First-principles data

formula	case	method	remark	result
glassy Sc2O3	one Ar atom	PBE0-D3(BJ) on r²SCAN+rVV10 geometries	not checked against measurements; a learned potential made the glass	solution energy at the most stable site (relative to the free gas, negative if bound, median of 5 cells) 1.78 eV
glassy InGaZnO4	one Ne atom	r²SCAN on r²SCAN+rVV10 geometries	not checked against measurements; a learned potential made the glass	solution energy at the most stable site (relative to the free gas, negative if bound, median of 5 cells) 0.62 eV
amorphous Si28B24N54C8H10 cell representing SiBCN with 8 at.% H	one NO molecule	PBE0-D3(BJ) on r²SCAN+rVV10 geometries	not checked against measurements; the glass is a bond-switching model; the search can miss sites where the gas takes an electron or reacts; for the intact gas, which may also react with the glass; in some cells counted from a lower form of the glass, or a structure isn't fully relaxed, or another electronic state may be lower	solution energy at the most stable site (relative to the free gas, negative if bound, median of 5 cells) -0.32 eV
glassy Nb2O5	one N2 molecule	r²SCAN+rVV10	not checked against measurements; a learned potential made the glass; in some cells the energy may include a settling of the glass	solution energy at the most stable site (relative to the free gas, negative if bound, median of 5 cells) -0.24 eV; ΔE_sol with ZPE (most stable site, relative to the free gas, < 0 if bound, median of 5 cells) -0.20 eV
glassy GeS2	one CO molecule	PBE0-D3(BJ) on r²SCAN+rVV10 geometries	not checked against measurements; a learned potential made the glass	solution energy at the most stable site (relative to the free gas, negative if bound, median of 5 cells) -0.28 eV
SiOₓ glass (x = 1.75, simulated as Si40O70)	one NH3 molecule	r²SCAN on r²SCAN+rVV10 geometries	not checked against measurements; the glass is a bond-switching model	solution energy at the most stable site (relative to the free gas, negative if bound, median of 5 cells) -0.47 eV
BSG (Si30B8O72, B:Si = 4:15)	one N2 molecule	r²SCAN on r²SCAN+rVV10 geometries	not checked against measurements; the glass is a bond-switching model	solution energy at the most stable site (relative to the free gas, negative if bound, median of 5 cells) -0.10 eV
glassy ZrSiO4	one N2 molecule	r²SCAN+rVV10	not checked against measurements; a learned potential made the glass	solution energy at the most stable site (relative to the free gas, negative if bound, median of 5 cells) 0.18 eV; ΔE_sol with ZPE (most stable site, relative to the free gas, < 0 if bound, median of 5 cells) 0.23 eV